Computed values

## Y₇NbSi₈O₂₈ in No. 1
DFT-r2SCAN results
atomic volume: 12.8 Å3/atom

## TmAlS3 in Ama2
HSE06+D3 results
heat of formation: -1.76 eV per atom

## Ba₃Pb₂(BO₃)₃Br in No. 20
DD-r²SCANH with spin-orbit coupling results
calculated energy band gap: 4.83 eV

## monoclinic As₂Se₃
DFT-r2SCAN results
high-frequency dielectric constant ε∞ (r2SCAN): 8.62
experiment: As2Se3 (phase not stated): electronic permittivity = 10.5 (along a, 300 K)

## CdZnS₂ in No. 115
a fit to the RPA's screening (on r²SCAN's bands) results
range-separation parameter: 1.26 Å⁻¹

## (101)-oriented Sr₂FeIrO₆ surface in No. 2
DFT-r2SCAN results
surface formation energy: 1.31 J/m²

## ZnInGaO₄ in No. 160, neutral vacancy on the oxygen sublattice
DFT-r2SCAN results
net moment change per monovacancy (ΔM_vac): 0.00 Bohr magnetons

## Li3PaS4 in P2/c
r²SCAN+rVV10 results
magnetic moment: 0.00 μ_B/atom